{"compound": "clean (110) surface of RuAl", "system": "surface Ru atom (bonded to H, 6 Al and 4 Ru, and to C of the adsorbate; level with the adsorbate-free surface's top heavy atom) beside reacted HfCp(NMe2)3 (split into C11H22HfN3 (on Al and Ru) and H (on Ru)), at a coverage of 1.00/nm²", "method": "PBEsol ΔSCF on r2SCAN+rVV10 geometries", "remark": "its lab check passed, but had no case like this; its calibration, in a metal, may not carry over; other products may be lower", "Ru 3d5/2 XPS peak position on a Fermi-referenced binding-energy scale calibrated with one measured line [eV]": 278.68}
{"compound": "O(2×2)/Ru(0001) surface with hcp-site O at 1/4 ML coverage", "system": "surface Ru atom (bonded to 9 Ru, and to C of the adsorbate; 1.2 Å below the adsorbate-free surface's top heavy atom; one of 3 alike) beside reacted hexafluorobutadiene (split into F (on Ru) and C4F5 (on O and Ru)), at a coverage of 0.99/nm²", "method": "RPBE ΔSCF on r2SCAN+rVV10 geometries", "remark": "its lab check passed, but had no case like this; other products may be lower", "Ru 3d5/2 XPS peak position on a Fermi-referenced binding-energy scale calibrated with one measured line [eV]": 279.86, "Ru 3d5/2 relative binding energy (substrate line set to zero) [eV]": -0.13}